formula	space group	system	theory	remark	result
MgZnW2O8	P2, No. 3	fluorine substituting for oxygen (site 3 of 4), 1 in 16	DFT-PBE	-	cell length a 4.730 Å; b 5.758 Å; unit cell dimension c 5.047 Å; average distance from the dopant atom to the nearest neighboring atom 2.037 Å; ΔV/V (per-atom volumes) 0.734 %
Ta4NbN5	P-6m2, No. 187	molybdenum substituting for niobium, 1 in 4	DFT-r2SCAN	-	energy of substitution 1.69 eV
InS	C2/m	sheet, 3 layers	PBE+D3(BJ)	-	cleavage energy 0.58 J m⁻²
Mg2SnSiN4	I-4, No. 82	-	DFT-PBE	-	bulk elastic modulus 144 GPa
Hf4N3	I4/mmm, No. 139	neutral vacant nitrogen site (site 2 of 2), 35-atom cell	DFT-r2SCAN	-	DOS near E_F (about ±0.4 eV) 0.459 states/eV per atom
Sb2AsS2	C2/m	neutral As vacancy, 30-atom cell, from the pure elements	rSCAN	doubtful: it includes the strain energy of another functional's geometry	E_form 1.61 eV
(001)-oriented SnGeO4 surface	I41/a, No. 88	8.2 Å film	SevenNet-l3i5 (machine-learned potential)	-	γ_surf 0.50 J m⁻²
MoTe4Br	P-1, No. 2	sheet, 2 layers	DFT (LDA)	-	VBM depth below vacuum 5.06 eV
Mo4SSe3Te4	P3m1, No. 156	neutral molybdenum antisite on the selenium site (site 3 of 3), 48-atom cell, from the pure elements	vdW-DF-cx	doubtful: it includes the strain energy of another functional's geometry	E_form 5.16 eV
GaAl3O6	Cm, No. 8	neutral vacant aluminum site (site 3 of 3), 30-atom cell	DFT-PBEsol	-	net μ_spin per cell 3 μ_B; maximum spin magnetic moment on a single atom 0.477 μ_B
VPt3	Pm-3m	(111) surface, 9.1 Å film	MEAM (force field)	-	γ_surf 2.06 J m⁻²
CuSi2P3	P3m1, No. 156	neutral copper self-interstitial, 24-atom cell, from the pure elements	DFT-PBEsol	doubtful: it includes the strain energy of another functional's geometry	E_form 0.43 eV
orthorhombic Co2C	-	nitrogen substituting for carbon, under +3.6% of biaxial strain in the (001) plane, 25% N	DFT-r2SCAN	doubtful	DOS near E_F (about ±0.4 eV) 0.932 states/eV per atom
SiO2	P6322, No. 182	neutral vacant silicon site, 36-atom cell	DFT-PBE	-	net μ_spin per cell 3.997 μ_B; maximum spin magnetic moment on a single atom 0.767 μ_B
Al2B3N5	Cm, No. 8	germanium substituting for aluminum (site 1 of 2), 1 in 6	DFT-PBEsol	-	cell length a 9.052 Å; b 2.754 Å; unit cell dimension c 6.916 Å; ⟨d⟩ from the doped site to its 4 NNs 1.869 Å; ΔV/V (per-atom volumes) 0.496 %
(11-20)-oriented TaVN2 surface	P-6m2, No. 187	7.1 Å film	DFT-r2SCAN	doubtful: it includes the strain energy of another functional's geometry	γ_surf 3.07 J m⁻²